Relaxed structures from a DFT study of an O vacancy near the interface of monoclinic HfO2(001) on amorphous SiO2

They can include metastable forms and reference structures, such as a clean host or a free molecule. Learned potentials proposed many of the starting structures, and made any amorphous part.

A reaction's end (H2Hf50O177Si39, charge +2), relaxed in r2SCAN:
268
Lattice="11.4649 0 0 0.1224 11.5557 0 0 0 26.6217" pbc="T T T"
O 0.515 4.066 0.015
O 2.873 8.629 0.046
O 10.469 1.823 0.058
O 7.932 8.863 0.109
O 3.429 11.302 0.07
O 1.176 6.711 0.191
O 6.085 4.151 0.264
O 2.753 2.277 0.48
O 0.581 9.289 0.468
O 7.437 0.262 0.583
O 9.65 5.269 0.556
Hf 5.664 11.406 0.641
O 5.476 7.009 0.708
Hf 3.565 6.777 0.88
Hf 9.987 9.015 0.94
Hf 0.756 2.23 1.175
Hf 7.707 4.506 1.178
Hf 4.678 3.184 1.343
Hf 9.104 0.795 1.356
Hf 2.387 10.086 1.505
Hf 0.124 5.576 1.552
O 1.166 0.305 1.744
O 3.581 4.91 1.727
Hf 6.819 7.998 1.652
O 8.274 2.703 1.768
O 5.839 9.736 1.87
O 10.625 7.356 1.984
O 5.451 1.455 2.343
O 7.736 6.167 2.434
O 10.109 10.699 2.369
O 0.898 3.768 2.512
O 3.273 8.353 2.534
O 10.793 1.752 2.709
O 8.604 8.673 2.714
O 6.272 4.039 2.787
O 1.64 6.273 2.827
O 3.827 10.966 2.761
O 3.515 2.854 3.201
O 10.33 5.128 3.237
O 1.224 9.734 3.241
O 8.116 0.565 3.251
O 5.866 7.582 3.465
Hf 0.198 0.001 3.606
Hf 7.121 2.304 3.632
Hf 2.607 4.627 3.657
Hf 9.492 6.975 3.678
Hf 4.819 9.354 3.708
Hf 3.957 1.058 3.986
Hf 10.844 3.357 4.109
Hf 6.311 5.697 4.127
Hf 1.757 7.939 4.088
Hf 8.654 10.316 4.057
O 1.916 0.793 4.387
O 6.642 10.027 4.45
O 8.837 3.042 4.48
O 4.309 5.397 4.458
O 11.212 7.583 4.549
O 5.848 1.322 5.014
O 10.529 10.56 5.023
O 1.292 3.644 5.078
O 8.206 5.936 5.093
O 3.631 8.255 5.134
O 11.131 1.479 5.319
O 4.36 10.733 5.331
O 6.578 3.791 5.357
O 2.048 6.085 5.405
O 8.937 8.398 5.377
O 3.575 2.063 5.875
O 10.485 4.378 5.947
O 1.352 8.991 5.904
O 8.266 11.331 5.902
O 5.95 6.619 6.028
Hf 1.578 1.754 6.238
Hf 8.468 4.067 6.294
Hf 3.924 6.364 6.33
Hf 10.843 8.642 6.309
Hf 6.271 10.98 6.259
Hf 9.887 0.445 6.661
Hf 5.297 2.756 6.667
Hf 0.76 5.067 6.734
Hf 3.099 9.67 6.698
Hf 7.692 7.359 6.753
O 2.123 11.467 7.025
O 8.956 2.26 7.131
O 4.351 4.542 7.125
O 6.74 9.159 7.12
O 11.273 6.848 7.191
O 6.2 1.072 7.649
O 10.855 10.315 7.628
O 1.632 3.369 7.7
O 8.557 5.664 7.746
O 4.003 7.975 7.742
O 0.08 1.317 7.948
O 4.774 10.537 7.927
O 6.983 3.641 7.965
O 2.437 5.931 8.019
O 9.349 8.211 8.071
O 8.789 0.111 8.505
O 4.25 2.436 8.518
O 2.004 9.325 8.482
O 11.138 4.715 8.626
O 6.634 7.041 8.657
Hf 1.091 11.138 8.831
Hf 7.874 1.905 8.874
Hf 3.288 4.203 8.932
Hf 5.671 8.829 8.915
Hf 10.236 6.511 9.013
Hf 4.699 0.616 9.263
Hf 0.141 2.897 9.35
Hf 9.36 9.905 9.302
Hf 7.039 5.202 9.354
Hf 2.525 7.566 9.36
O 2.696 0.27 9.66
O 0.529 7.189 9.818
O 7.421 9.47 9.789
O 9.605 2.49 9.883
O 5.037 4.902 9.851
O 11.258 10.106 10.18
O 6.585 0.853 10.255
O 1.983 3.179 10.306
O 8.87 5.433 10.388
O 4.419 7.744 10.373
O 7.298 3.328 10.52
O 5.171 10.239 10.512
O 0.433 0.992 10.555
O 2.757 5.636 10.644
O 9.735 7.818 10.843
O 4.308 1.639 11.064
O 2.15 8.863 11.059
O 8.977 10.962 11.134
O 11.211 3.922 11.299
Hf 2.308 1.202 11.518
O 6.632 6.196 11.473
Hf 0.224 8.422 11.531
Hf 9.19 3.662 11.561
Hf 4.609 5.927 11.603
Hf 7.082 10.455 11.621
Hf 6.112 2.219 11.785
Hf 10.625 0.01 11.865
Hf 3.893 9.481 11.895
Hf 1.524 4.558 12.021
Hf 8.328 7.012 12.103
O 3.013 11.126 12.331
O 4.978 3.895 12.504
O 7.545 8.74 12.473
O 1.299 6.915 12.633
O 10.991 9.819 12.685
O 9.652 1.684 12.795
O 2.522 2.884 12.841
O 7.216 0.717 12.86
O 7.665 3.137 13.03
O 9.313 5.22 12.967
O 3.919 7.707 12.981
O 5.467 10.521 13.085
O 0.7 0.633 13.176
O 3.166 5.405 13.261
O 4.807 1.626 13.588
Si 8.259 1.743 13.644
Si 3.978 3.105 13.554
H 0.539 4.697 13.629
Si 2.634 6.902 13.607
H 0.145 6.839 13.698
O 10.712 7.1 14.005
Si 5.05 0.078 14.237
O 1.57 9.796 14.307
Si 9.774 5.827 14.399
Si 0.829 11.274 14.508
O 8.381 6.728 14.64
O 10.769 11.003 15.047
O 3.898 11.149 15.045
O 3.832 3.506 15.066
O 2.247 7.395 15.096
O 8.195 1.721 15.26
O 6.17 0.237 15.371
Si 1.646 8.82 15.622
O 10.16 4.973 15.712
O 9.033 9.081 15.7
O 1.489 0.376 15.782
Si 8.381 7.645 16.028
Si 10.399 9.84 16.126
Si 6.888 1.398 16.231
O 0.151 8.755 16.219
Si 2.939 11.159 16.334
O 5.97 2.737 16.392
Si 4.58 3.589 16.493
O 6.881 7.736 16.533
O 4.777 5.17 16.741
O 2.603 9.599 16.679
Si 10.309 5.627 17.232
O 9.246 6.857 17.155
O 0.327 6.22 17.451
O 10.201 10.524 17.548
O 3.455 0.371 17.584
O 3.534 3.002 17.56
O 7.212 0.803 17.69
O 4.649 7.702 17.699
O 6.421 9.893 17.829
Si 6.148 8.312 17.861
Si 4.307 6.129 17.968
O 2.75 5.968 18.277
Si 3.093 1.719 18.43
O 10.034 4.604 18.464
Si 7.049 11.105 18.713
O 1.518 1.712 18.759
Si 1.27 6.311 18.777
Si 10.06 10.688 19.142
O 5.195 5.61 19.21
O 6.726 7.742 19.271
O 8.462 10.765 19.434
O 1.235 7.767 19.45
O 10.741 0.457 19.563
O 3.987 1.75 19.755
O 0.714 5.235 19.844
O 5.909 11.367 19.813
Si 10.803 4.386 19.919
O 10.743 9.445 19.918
Si 0.452 1.478 19.968
Si 6.26 6.429 20.103
O 11.16 2.863 20.234
O 7.533 5.508 20.41
Si 0.726 8.923 20.441
O 1.853 10.102 20.434
Si 4.846 0.767 20.704
O 9.9 4.881 21.16
O 1.271 0.959 21.278
O 5.909 1.666 21.514
O 5.494 6.785 21.494
Si 2.26 11.17 21.606
O 3.861 11.487 21.574
Si 8.392 5.011 21.688
O 5.257 4.156 21.947
O 0.567 8.427 21.983
O 7.781 3.575 22.197
Si 6.278 2.97 22.373
Si 5.035 5.647 22.551
O 8.303 6.155 22.85
O 3.526 5.773 23.045
O 1.767 10.509 23.022
Si 0.753 9.256 23.364
O 6.042 2.465 23.903
O 5.955 5.76 23.883
O 10.789 9.767 23.908
Si 7.327 6.548 24.095
O 10.119 0.66 24.28
O 1.641 4.737 24.321
O 7.047 8.112 24.317
O 11.239 2.951 24.371
Si 3.175 5.156 24.509
O 8.281 10.351 24.453
O 3.51 1.384 24.554
O 1.31 8.31 24.554
O 10.61 5.441 24.746
Si 9.81 10.72 24.751
Si 4.769 2.406 24.87
O 4.057 3.846 24.9
Si 0.286 4.34 25.027
Si 11.074 1.578 25.158
Si 7.259 9.402 25.284
O 8.053 5.98 25.452
O 1.102 1.035 25.645
O 3.452 6.205 25.655
O 5.931 10.204 25.692
Si 9.64 6.175 25.8
Si 2.734 1.064 25.943
O 10.1 7.687 25.995
Si 1.373 8.185 26.155
O 5.178 1.812 26.348
O 9.968 10.743 26.376

A reaction's end (H2Hf50O177Si39, charge +2), relaxed in r2SCAN:
268
Lattice="11.4649 0 0 0.1224 11.5557 0 0 0 26.6217" pbc="T T T"
O 0.521 4.074 0.028
O 10.472 1.836 0.074
O 2.877 8.636 0.071
O 7.928 8.85 0.1
O 3.428 11.309 0.07
O 1.174 6.722 0.194
O 6.104 4.15 0.271
O 2.763 2.283 0.488
O 9.649 5.283 0.546
O 0.582 9.301 0.487
O 7.439 0.254 0.6
Hf 5.667 11.401 0.637
O 5.465 6.995 0.735
Hf 3.552 6.776 0.906
Hf 9.985 9.019 0.944
Hf 0.762 2.234 1.187
Hf 7.72 4.505 1.192
Hf 4.689 3.184 1.347
Hf 9.109 0.797 1.368
Hf 2.39 10.094 1.52
Hf 0.124 5.581 1.558
O 3.58 4.9 1.732
Hf 6.813 8 1.651
O 1.167 0.309 1.753
O 8.279 2.702 1.78
O 5.825 9.729 1.864
O 10.623 7.359 1.986
O 5.455 1.455 2.347
O 7.737 6.17 2.44
O 10.113 10.7 2.38
O 0.898 3.772 2.522
O 3.273 8.353 2.552
O 10.795 1.756 2.717
O 8.6 8.68 2.7
O 6.275 4.039 2.794
O 1.649 6.276 2.825
O 3.83 10.969 2.766
O 3.522 2.855 3.211
O 10.323 5.126 3.233
O 8.126 0.571 3.265
O 1.23 9.738 3.26
O 5.88 7.59 3.482
Hf 0.194 0.003 3.616
Hf 7.121 2.303 3.64
Hf 2.607 4.623 3.663
Hf 9.48 6.975 3.672
Hf 4.816 9.352 3.717
Hf 3.958 1.056 3.992
Hf 10.842 3.358 4.118
Hf 6.303 5.696 4.134
Hf 1.755 7.936 4.101
Hf 8.649 10.312 4.059
O 1.916 0.8 4.386
O 6.635 10.049 4.436
O 8.836 3.043 4.489
O 4.304 5.407 4.456
O 11.207 7.576 4.548
O 5.848 1.318 5.021
O 10.527 10.55 5.029
O 1.29 3.639 5.085
O 8.202 5.933 5.099
O 3.629 8.25 5.147
O 11.127 1.472 5.322
O 8.918 8.395 5.342
O 4.347 10.725 5.337
O 6.576 3.786 5.364
O 2.043 6.078 5.411
O 3.577 2.048 5.888
O 1.348 8.969 5.928
O 8.264 11.308 5.921
O 10.483 4.383 5.955
O 5.94 6.593 6.043
Hf 1.578 1.743 6.241
Hf 8.463 4.067 6.302
Hf 3.915 6.37 6.341
Hf 10.824 8.646 6.292
Hf 6.261 10.973 6.262
Hf 9.879 0.442 6.67
Hf 5.304 2.745 6.673
Hf 0.765 5.057 6.742
Hf 7.682 7.36 6.744
Hf 3.091 9.662 6.715
O 2.095 11.446 7.018
O 8.954 2.262 7.137
O 4.339 4.533 7.114
O 6.686 9.129 7.082
O 11.297 6.854 7.199
O 10.858 10.309 7.624
O 6.204 1.062 7.654
O 1.634 3.359 7.701
O 8.556 5.66 7.756
O 3.982 7.965 7.757
O 0.071 1.329 7.946
O 4.761 10.536 7.919
O 6.982 3.638 7.98
O 2.424 5.926 8.041
O 9.339 8.222 7.982
O 8.826 0.131 8.528
O 4.254 2.43 8.52
O 2.011 9.323 8.545
O 11.135 4.707 8.64
O 6.651 7.044 8.681
Hf 1.062 11.131 8.841
Hf 7.888 1.901 8.887
Hf 3.301 4.199 8.91
Hf 5.641 8.815 8.909
Hf 10.228 6.521 8.966
Hf 4.689 0.601 9.258
Hf 0.122 2.883 9.345
Hf 9.373 9.871 9.296
Hf 7.05 5.201 9.38
Hf 2.466 7.559 9.417
O 2.679 0.284 9.632
O 7.382 9.544 9.701
O 5.046 4.898 9.841
O 9.613 2.524 9.908
O 0.491 7.117 9.902
O 11.25 10.128 10.181
O 6.574 0.841 10.251
O 1.964 3.215 10.303
O 8.912 5.462 10.42
O 4.394 7.726 10.392
O 0.43 1.014 10.534
O 7.305 3.321 10.543
O 5.113 10.211 10.503
O 2.786 5.587 10.648
O 9.654 7.965 10.62
O 4.293 1.618 11.06
O 8.955 10.935 11.134
O 2.078 8.697 11.201
O 11.22 3.942 11.443
Hf 2.303 1.156 11.507
O 6.647 6.123 11.475
Hf 9.168 3.659 11.635
Hf 4.67 5.891 11.624
Hf 7.04 10.454 11.569
Hf 0.103 8.246 11.691
Hf 6.104 2.189 11.786
Hf 10.737 11.54 11.813
Hf 1.591 4.547 11.931
Hf 3.863 9.393 11.909
Hf 8.422 7.067 11.974
O 7.468 8.7 12.341
O 2.982 11.057 12.277
O 4.97 3.851 12.511
O 1.229 6.633 12.689
O 11.025 9.839 12.672
O 9.626 1.673 12.788
O 2.51 2.845 12.813
O 7.191 0.661 12.859
O 3.881 7.583 12.983
O 0.704 0.645 13.126
O 7.602 3.071 13.051
O 9.202 5.089 13.108
O 10.264 7.256 13.136
O 5.444 10.464 13.069
O 3.137 5.279 13.315
Si 3.958 3.058 13.549
O 4.756 1.558 13.582
Si 8.232 1.687 13.642
Si 2.588 6.784 13.612
H 0.739 3.604 14.065
Si 5.024 0.01 14.231
Si 9.763 6.114 14.221
H 0.562 4.302 14.278
O 1.569 9.776 14.258
Si 0.833 11.263 14.44
O 8.393 6.848 14.735
O 3.906 10.983 15.039
O 10.771 11.039 15.004
O 3.794 3.418 15.071
O 2.206 7.355 15.074
O 8.186 1.656 15.26
O 6.132 0.211 15.372
O 10.549 5.52 15.511
Si 1.569 8.776 15.554
O 1.522 0.378 15.692
O 8.931 9.229 15.805
O 11.477 8.673 15.982
Si 8.367 7.739 16.105
Si 10.382 9.889 16.086
Si 6.869 1.362 16.226
Si 2.907 11.093 16.295
O 5.966 2.712 16.381
Si 4.565 3.541 16.483
O 6.864 7.734 16.599
O 4.742 5.131 16.701
O 2.44 9.568 16.675
Si 10.477 5.889 17.152
O 9.291 6.99 17.211
O 3.461 0.301 17.527
O 0.44 6.514 17.531
O 10.429 10.553 17.533
O 3.529 2.946 17.556
O 7.199 0.783 17.692
O 4.607 7.684 17.68
O 6.336 9.915 17.823
Si 4.324 6.096 17.942
Si 6.087 8.332 17.882
O 10.204 4.71 18.254
O 2.791 5.897 18.326
Si 3.114 1.635 18.397
O 1.543 1.597 18.736
Si 7.065 11.072 18.706
Si 1.37 6.395 18.858
O 5.26 5.592 19.149
Si 10.137 10.655 19.116
O 6.657 7.807 19.308
O 8.521 10.666 19.308
O 10.739 0.433 19.649
O 1.473 7.813 19.59
O 4.042 1.665 19.696
Si 10.831 4.43 19.776
Si 0.465 1.48 19.95
O 0.721 5.309 19.853
O 10.829 9.397 19.869
O 6.002 11.325 19.888
O 11.188 2.897 20.045
Si 6.242 6.452 20.092
O 7.528 5.554 20.387
Si 0.812 8.973 20.48
O 1.873 10.208 20.471
Si 4.896 0.75 20.712
O 9.876 4.859 21.005
O 1.289 1.058 21.298
O 5.941 1.692 21.49
O 5.442 6.782 21.464
Si 8.409 5.027 21.632
O 3.888 11.543 21.62
Si 2.276 11.267 21.65
O 5.248 4.157 21.939
O 0.607 8.502 22.018
O 7.788 3.606 22.17
Si 6.291 2.989 22.363
Si 5.033 5.648 22.543
O 8.357 6.168 22.803
O 3.538 5.779 23.07
O 1.77 10.601 23.062
Si 0.778 9.327 23.4
O 6 5.769 23.838
O 6.053 2.47 23.889
O 10.801 9.804 23.934
Si 7.372 6.56 24.046
O 10.107 0.687 24.299
O 1.671 4.708 24.338
O 7.076 8.123 24.28
O 11.229 2.971 24.383
Si 3.195 5.157 24.532
O 8.284 10.366 24.46
O 3.516 1.403 24.559
O 1.337 8.366 24.574
O 10.652 5.471 24.749
Si 9.807 10.745 24.769
Si 4.789 2.412 24.871
O 4.097 3.861 24.92
Si 0.303 4.349 25.039
Si 11.072 1.599 25.172
Si 7.264 9.398 25.273
O 8.085 5.993 25.405
O 1.105 1.056 25.651
O 3.454 6.213 25.674
O 5.935 10.197 25.686
Si 9.658 6.192 25.791
Si 2.739 1.076 25.947
O 10.113 7.705 25.994
Si 1.378 8.202 26.171
O 5.195 1.81 26.346
O 9.964 10.759 26.394

A reaction's end (H2Hf50O177Si39, charge +2), relaxed in HSE06:
268
Lattice="11.4649 0 0 0.1224 11.5557 0 0 0 26.6217" pbc="T T T"
O 0.524 4.084 0.033
O 10.471 1.847 0.086
O 2.875 8.644 0.073
O 7.93 8.854 0.1
O 3.425 11.319 0.086
O 1.201 6.726 0.223
O 6.093 4.146 0.291
O 2.757 2.293 0.494
O 9.63 5.28 0.55
O 0.578 9.296 0.495
O 7.437 0.27 0.601
Hf 5.673 11.407 0.617
O 5.475 7.008 0.719
Hf 3.563 6.78 0.866
Hf 9.981 9.02 0.946
Hf 0.758 2.239 1.195
Hf 7.703 4.508 1.211
Hf 9.1 0.809 1.379
Hf 4.669 3.19 1.356
Hf 2.378 10.097 1.531
Hf 0.108 5.587 1.569
O 3.571 4.924 1.745
Hf 6.801 8.016 1.655
O 1.161 0.317 1.77
O 8.266 2.707 1.797
O 5.803 9.741 1.862
O 10.608 7.362 2
O 5.431 1.465 2.352
O 10.094 10.707 2.389
O 0.873 3.778 2.53
O 7.717 6.179 2.453
O 3.245 8.351 2.554
O 10.788 1.758 2.724
O 8.589 8.683 2.702
O 6.266 4.043 2.809
O 3.804 10.964 2.79
O 1.606 6.266 2.862
O 3.493 2.858 3.204
O 10.3 5.128 3.236
O 8.108 0.574 3.267
O 1.208 9.741 3.26
O 5.853 7.591 3.471
Hf 0.177 0.002 3.621
Hf 7.103 2.303 3.646
Hf 2.587 4.628 3.669
Hf 9.462 6.975 3.678
Hf 4.791 9.351 3.717
Hf 3.932 1.062 3.997
Hf 10.818 3.363 4.128
Hf 6.279 5.703 4.145
Hf 1.728 7.939 4.107
Hf 8.625 10.315 4.065
O 1.894 0.802 4.403
O 6.612 10.045 4.444
O 8.813 3.052 4.501
O 4.283 5.402 4.478
O 11.182 7.579 4.565
O 5.817 1.328 5.024
O 10.499 10.559 5.039
O 1.262 3.65 5.099
O 8.175 5.942 5.116
O 3.599 8.259 5.152
O 11.107 1.476 5.329
O 8.899 8.397 5.349
O 4.333 10.727 5.343
O 6.558 3.793 5.375
O 2.028 6.084 5.433
O 3.551 2.068 5.882
O 1.322 8.985 5.922
O 8.237 11.316 5.912
O 10.459 4.388 5.961
O 5.917 6.613 6.041
Hf 1.554 1.752 6.244
Hf 8.441 4.074 6.309
Hf 3.895 6.376 6.349
Hf 10.804 8.652 6.299
Hf 6.238 10.98 6.259
Hf 9.851 0.446 6.677
Hf 5.268 2.769 6.679
Hf 3.062 9.674 6.716
Hf 0.737 5.071 6.757
Hf 7.658 7.37 6.756
O 2.081 11.462 7.035
O 8.909 2.256 7.131
O 4.319 4.55 7.144
O 6.668 9.14 7.099
O 11.27 6.863 7.219
O 10.825 10.316 7.639
O 6.161 1.078 7.653
O 1.606 3.369 7.722
O 8.529 5.67 7.782
O 3.95 7.979 7.761
O 0.052 1.327 7.946
O 4.738 10.544 7.924
O 6.962 3.653 7.988
O 9.315 8.225 7.985
O 2.407 5.928 8.061
O 8.769 0.117 8.513
O 4.22 2.443 8.518
O 1.975 9.33 8.525
O 11.101 4.712 8.636
O 6.622 7.046 8.686
Hf 1.036 11.136 8.846
Hf 7.824 1.881 8.859
Hf 3.278 4.212 8.945
Hf 5.615 8.822 8.911
Hf 10.194 6.525 8.982
Hf 4.632 0.613 9.261
Hf 0.124 2.895 9.338
Hf 9.335 9.866 9.307
Hf 7.033 5.214 9.405
Hf 2.45 7.576 9.415
O 2.635 0.308 9.654
O 7.349 9.539 9.731
O 9.586 2.496 9.855
O 5.035 4.91 9.87
O 0.471 7.116 9.903
O 11.214 10.138 10.195
O 6.506 0.85 10.255
O 1.921 3.251 10.334
O 4.37 7.734 10.386
O 0.392 1.022 10.55
O 7.281 3.295 10.53
O 8.891 5.439 10.47
O 5.082 10.223 10.5
O 9.598 7.976 10.614
O 2.763 5.598 10.679
O 4.236 1.678 11.046
O 2.069 8.774 11.143
O 8.924 10.961 11.128
O 11.169 3.947 11.38
Hf 2.252 1.214 11.526
Hf 9.172 3.577 11.516
O 6.643 6.153 11.53
Hf 4.65 5.927 11.635
Hf 7.012 10.478 11.569
Hf 0.097 8.253 11.658
Hf 6.032 2.213 11.784
Hf 10.717 11.5 11.831
Hf 3.821 9.445 11.9
Hf 1.502 4.647 11.991
Hf 8.414 7.123 12.073
O 2.969 11.121 12.285
O 7.5 8.763 12.41
O 4.929 3.883 12.53
O 1.34 6.802 12.648
O 9.572 1.673 12.747
O 10.964 9.796 12.696
O 7.14 0.701 12.838
O 2.428 2.929 12.85
O 10.34 7.012 12.902
O 3.933 7.635 12.984
O 0.664 0.64 13.137
O 7.56 3.094 13.058
O 5.419 10.507 13.053
O 9.089 4.909 13.262
O 3.122 5.329 13.342
O 4.699 1.597 13.557
Si 8.196 1.694 13.621
Si 3.896 3.111 13.561
Si 2.64 6.856 13.628
H 8.328 4.518 13.731
H 11.45 5.088 13.663
Si 4.996 0.055 14.208
Si 10.182 5.882 14.173
O 1.58 9.813 14.276
Si 0.834 11.289 14.47
O 8.768 6.823 14.658
O 3.898 11.034 15.039
O 10.788 11.037 15.04
O 3.781 3.41 15.096
O 2.267 7.41 15.092
O 8.18 1.672 15.235
O 6.119 0.253 15.332
Si 1.616 8.818 15.574
O 1.525 0.416 15.708
O 10.536 5.315 15.686
O 9.006 9.191 15.825
Si 8.537 7.651 16.046
O 11.54 8.678 16.022
Si 10.428 9.879 16.123
Si 6.871 1.366 16.214
Si 2.917 11.141 16.305
O 5.981 2.72 16.383
Si 4.576 3.545 16.492
O 7.002 7.643 16.491
O 4.752 5.134 16.673
O 2.48 9.614 16.689
Si 10.505 5.804 17.25
O 9.37 6.96 17.253
O 3.474 0.344 17.532
O 3.571 2.972 17.598
O 0.481 6.432 17.592
O 4.745 7.652 17.634
O 10.47 10.552 17.563
O 7.214 0.751 17.656
Si 6.253 8.242 17.802
O 6.497 9.828 17.799
Si 4.389 6.091 17.934
Si 3.149 1.661 18.43
O 10.223 4.682 18.405
O 2.869 5.948 18.38
Si 7.121 11.039 18.681
O 1.585 1.637 18.786
Si 1.419 6.363 18.907
O 5.346 5.532 19.1
Si 10.184 10.671 19.143
O 6.803 7.694 19.231
O 8.571 10.715 19.333
O 1.468 7.789 19.626
O 10.8 0.441 19.668
O 4.087 1.654 19.719
O 6.022 11.293 19.831
Si 10.9 4.413 19.892
O 0.807 5.27 19.921
O 10.858 9.413 19.904
Si 0.523 1.476 20.006
Si 6.333 6.377 20.047
O 11.25 2.882 20.176
O 7.595 5.464 20.394
Si 0.831 8.959 20.507
O 1.918 10.167 20.496
Si 4.951 0.714 20.699
O 9.95 4.846 21.124
O 1.359 1.014 21.33
O 5.498 6.725 21.399
O 6.006 1.645 21.482
O 3.953 11.495 21.611
Si 8.453 4.989 21.673
Si 2.341 11.221 21.665
O 5.291 4.118 21.931
O 0.611 8.497 22.044
O 7.822 3.574 22.219
Si 6.325 2.946 22.364
Si 5.065 5.62 22.498
O 8.361 6.163 22.805
O 3.564 5.749 23.021
O 1.837 10.562 23.078
Si 0.805 9.323 23.416
O 6.002 5.784 23.809
O 6.041 2.429 23.883
Si 7.373 6.565 24.036
O 10.844 9.84 23.951
O 10.104 0.704 24.319
O 1.676 4.729 24.332
O 7.084 8.126 24.276
O 11.249 2.977 24.395
Si 3.21 5.159 24.493
O 8.31 10.353 24.456
O 3.501 1.401 24.567
O 1.332 8.35 24.592
O 10.655 5.469 24.764
Si 9.822 10.755 24.777
Si 4.777 2.405 24.862
O 4.099 3.857 24.89
Si 0.317 4.359 25.044
Si 11.073 1.612 25.187
Si 7.279 9.398 25.267
O 8.083 5.998 25.394
O 3.469 6.213 25.638
O 1.101 1.067 25.677
O 5.954 10.205 25.674
Si 9.65 6.184 25.794
Si 2.738 1.083 25.961
O 10.117 7.69 26.015
Si 1.377 8.2 26.186
O 5.174 1.815 26.345
O 9.963 10.762 26.402
